Simulation summary

[HSE] N adatom on a freestanding 1T-phase HfSe2 monolayer (remark: the same atoms are lower as another defect; such sites, shapes and spins missed their lab check): vertical distance of N above the outermost atomic plane, charge 0 = 0.65 angstrom, Bader (QTAIM) charge of the N atom, q = 0 = -0.96 e